Computed values

Compound  Case  Functional  Remark  Result
a bilayer of PtSSe (S-Pt-Se from the bottom) on PtSe2 midway between AbC AbC and AbC BcA stacking  sites lettered from the bottom, anions in capitals, strained to a common lattice  rev-vdW-DF2  not checked against measurements; sensitive to the choice of valence shells  total energy referenced to the AbC AbC stacking order 73.67 meV per unit cell; interlayer distance between facing atomic planes 2.944 Å
bilayer of PtSSe (Se-Pt-S from the bottom) on HfS2 in AbC CaB stacking  site letters run upward, cations lowercase and anions uppercase, layers constrained to equal in-plane lattice constants  rev-vdW-DF2  not checked against measurements; sensitive to the choice of valence shells  total energy referenced to the AbC AbC stacking order 79.76 meV per unit cell; interlayer distance between facing atomic planes 3.614 Å
a bilayer of PtSSe (Se-Pt-S from the bottom) on ZrS2 midway between AbC AbC and AbC BcA stacking  sites lettered from the bottom, anions in capitals, strained to a common lattice  HSE06-D3(BJ) on r2SCAN+rVV10 geometries  not checked against measurements; sensitive to the layer spacing, which this method didn't relax  total energy referenced to the AbC AbC stacking order 44.23 meV per unit cell
2L CaI2 with parallel AbC BcA stacking  sites labeled bottom to top, uppercase for anions and lowercase for cations  HSE06-D3(BJ) on r2SCAN+rVV10 geometries  not checked against measurements; sensitive to the layer spacing, which this method didn't relax  total energy referenced to the AbC AbC stacking order 6.42 meV per unit cell
parallel bilayer of CdI2-type ZnBr2 on SnSe2 in AbC CaB stacking  site letters run upward, cations lowercase and anions uppercase, layers constrained to equal in-plane lattice constants  r2SCAN+rVV10  not checked against measurements  total energy referenced to the AbC AbC stacking order 62.02 meV per unit cell; interlayer distance between facing atomic planes 3.886 Å; potential step (top vacuum minus bottom vacuum) 43.4 mV